| Formula | System | Theory | Remark | Isotropic ⁶⁹Ga hyperfine coupling a [MHz] | Axial ⁶⁹Ga hyperfine coupling b (A∥ = a + 2b) [MHz] |
|---|---|---|---|---|---|
| α-GaN | Zn_Ga–V_N complex, charge +1, spin 1/2, about Cs symmetry, nucleus: Ga with 4 N at 1.93 to 1.98 Å, 3.07 Å from the atom with the most spin, mean of 2 alike | DD-PBE0 on HSE06 geometries | this charge is never the stable one; rough, as it's sensitive to the k-mesh; the isotropic part lacks core polarization | 22.3 | 1.62 |
| monoclinic Ga₂O₃ | Cl_O–Li_Ga complex, charge +1, spin 1, on the Ga site with 4 O at a mean 1.84 Å and the O site with 3 Ga at a mean 1.91 Å, about Cs symmetry, nucleus: Ga with 4 O at 1.81 to 1.86 Å, 3.26 Å from the atom with the most spin | DD-PBE0 on HSE06 geometries | the isotropic part lacks core polarization | -21.6 | 0.42 |